Simulation summary

HSE06 gives ZnMoN₂ (space group P6₃/mmc) (+1.5% isotropic strain within the (10-10) plane) a calculated direct band gap of 2.237 eV, a total energy per atom referenced to zero strain of 7.379 meV per atom and an average in-plane normal stress (+ tensile, − compressive) of 7.946 GPa.
HSE06 gives NaLiZrSe3 (space group C2/m) (+0.8% biaxial strain in the (001) plane) a calculated direct band gap of 2.162 eV, a total energy per atom referenced to zero strain of 0.834 meV per atom and an average in-plane normal stress (+ tensile, − compressive) of 0.738 GPa.
r²SCAN-L gives KAlF2Cl2 (space group P4/mmm) a calculated direct band gap of 5.965 eV.
HSE06 predicts that AuIn₃As₂Te₂ (space group P-4m2) (external pressure of 8 GPa) has a calculated direct band gap of 0.339 eV.
r²SCAN predicts that Cd₅ZnSeS₃Te₂ (space group Cm) (-1% isotropic strain within the (010) plane) has a calculated direct band gap of 1.019 eV.
MS2 predicts that lead telluride (PbTe) (space group P6₃/mmc) (remark: doubtful: the gap is so narrow that the bands may be crossed or inverted) has a calculated direct band gap of 0.067 eV. Experiment gives PbTe (rocksalt, Fm-3m) a smallest direct gap of 0.32 eV (300 K, direct).
RS-DDH predicts that Cs₂Cd₂SSe₂ (space group C2/m) (-1% isotropic strain within the (100) plane) has a calculated direct band gap of 2.887 eV.
HSE06+D3 gives ScBrI2 (space group C2/m) (at 1.5 GPa) a calculated direct band gap of 2.167 eV.